crystal & space group & case & functional & remark & result \\
\hline
O interstitial at the Σ5 (310)[001] symmetric tilt GB in fcc Cu & - & one O atom per 0.20 nm² of boundary, pulled along its normal at 0 K with the lateral lattice held, 40-site bicrystal 3.6 Å across at its narrowest with boundaries 12 Å apart & r²SCAN & not checked against measurements; the boundary with O gave way in part first, so it may depend much on the loading steps & gain in theoretical tensile strength over the clean boundary (negative if weakened) -30.8 % \\
SiH3SiH2 adsorbed on Si-terminated NbSi2(10-12) precovered with 7.8 CH3O per nm² & - & 1.53 nm² cell & r2SCAN+rVV10//rev-vdW-DF2 & the same calculation in rev-vdW-DF2 missed its lab check on clean surfaces; the surface itself rearranges; an adsorbed state may be short-lived & formation energy referenced to gas-phase SiH$_{4}$ and H$_{2}$ 0.71 eV \\
single Mo adatom on Al(111) with Cu in a quarter of its top layer & - & - & RPBE & the same calculation in r2SCAN+rVV10 missed its lab check on metal adatoms; the adatom is metastable, as it's lower once it enters or rearranges the surface; the adatom is partly embedded, or the surface buckles under it; functionals disagree on its spin; the added element's arrangement is assumed & adatom adsorption energy, E$_{ads}$ = E(slab+atom) − E(slab) − E(atom) -3.383 eV \\
a-SiO$_{2}$ functionalized with OH at 4.1 groups/nm² & - & N atom (in C7H11HfN; bonded to 2 C and Hf; accepting an H bond from O) of the adsorbed product of the step O-H* + O-Hf(C5H5)(NMe2)2* → (O)2Hf(C5H5)(NMe2)* + HNMe2 (earlier: HfCp(NMe2)3 binds at O-H and loses NMe2 as HNMe2), coverage 0.69 per nm² & HSE06 ΔSCF on r2SCAN+rVV10 geometries & not checked against measurements; one small patch, and a learned potential made the glass; the surface is metastable, as it has a lower form; the product may have lower forms & N 1s core-level shift (CLS) vs. N bonded to 2 C and Hf in gas-phase CpHf(NMe2)3, averaged over 3 such atoms 1.07 eV \\
amorphous mixed oxide of indium, gallium and zinc in the atomic proportions 1:3:2 & - & metal with a share of the trapped electrons at interstitial H (charge -1; with two electrons trapped on metals) & LAK on r2SCAN geometries & such values missed their lab check; a learned potential made the glass; some sites include a lasting rearrangement of the glass; most sites are probably less stable than at charge +1 & mean absolute ⁶⁷Zn NQCC (C_Q) across 6 sites where that atom is Zn 23.0 MHz; unsigned ⁶⁷Zn QCC (C_Q), min. over 6 Zn sites 16.4 MHz; max abs(C_Q) of ⁶⁷Zn over 6 sites where the atom is Zn 35.9 MHz; 1σ dispersion in the magnitude of C_Q (e²qQ/h) for ⁶⁷Zn over 6 zinc sites 7.3 MHz; arithmetic mean of the unsigned ⁷¹Ga quadrupole couplings C_Q (eQV_zz/h) at 20 such gallium sites 24.0 MHz; smallest absolute ⁷¹Ga NQCC (C_Q) across 20 sites where that atom is Ga 12.6 MHz \\
Ga-site Al near the a-Al$_{2}$O$_{3}$/a-InGaZnO$_{4}$ interface & - & 1.1 Å into the amorphous InGaZnO4 from interface 1, at a site bonded to 4 O & r²SCAN & one site in one model; the glass itself may hold the carrier; the same calculation in HSE06 missed its lab check & +1/0 trap level above the valence band edge of amorphous InGaZnO$_{4}$ 0.17 eV \\
β-gallia & - & Si atom occupying an O lattice site, on the 4i site with 3 Ga neighbours at a mean 1.87 Å & DD-RSH-CAM & - & most positive stable charge 6 e \\
hydroxylated m-HfO$_{2}$(-111) with 2.3 terminal and 2.3 bridging OH groups per nm² & - & band of the antisymmetric C-H stretch of CH3 bonded to C (3 modes per cell) at the reacting site after the step O-H* + GaEt3 → O-GaEt2* + C2H6, 1.3 nm² cell & r2SCAN+rVV10 & the product may have lower forms & d$_{avg}$ of the bonds involved in the stretching mode 1.095 angstrom; Cartesian harmonic force constant k coupling the two atoms along their bond 29.3 eV/Å² \\
otherwise H-passivated (110) surface of Si & - & band of the bend of SiH bonded to three Si (2 modes per cell) beside the reacting site before the step SnH4(g) → SnH3* + H* (at two bonded surface atoms (bare Si and bare Si)), 1.3 nm² cell & rev-vdW-DF2 & - & intensity-weighted centroid of the harmonic frequencies 603 cm-1 \\
wurtzite ZnO & P63mc & Te on O's site, net spin 0 μB at charge +2 and 1 μB at charge +1 & HSE06 & a lower electronic state was found; one vibration describes it poorly; from an extrapolated curve; such barriers missed their lab check, and real ones can be far lower & classical electron capture barrier at charge +2 from the configuration coordinate diagram 0.00 eV; nonradiative electron capture barrier in the Marcus approximation, charge state +2 before capture 0.00 eV; hole capture barrier from Marcus theory (initial charge state +1) 0.10 eV \\
MFM capacitor at V = 0 (film: Pca21 Hf$_{0.5}$Zr$_{0.5}$O$_{2}$ (001), both electrodes: W (110)) & - & 8 cation planes thick, ordered alloy, bcc W strained to fit the film, abrupt single-domain model, polarization counted from cubic fluorite, polarized from bottom to top, with one added O atom between cation planes 5 and 6 from the bottom, one per 79 Å², neutral cell & r2SCAN+rVV10 & not checked against measurements; includes a change in the film far from the defect & formation energy of the added O, relative to O$_{2}$ at 0 K, uncorrected -1.14 eV \\
AlN (aluminum nitride) & - & Pd atom occupying an Al lattice site, charge 0, spin 3/2, about C3v symmetry, nucleus: N with 3 Al at 1.86 to 1.88 Å and 1 Pd at 2.08 Å, 2.08 Å from the atom with the most spin, mean of 4 alike & HSE06 & - & smallest-magnitude principal value of the ¹⁴N hyperfine tensor 3.91 MHz; principal component of A(¹⁴N) with the second-largest magnitude 4.43 MHz; A(¹⁴N) principal value (largest in magnitude) 16.4 MHz; core spin-polarisation contribution to the ¹⁴N Fermi contact term -5.28 MHz \\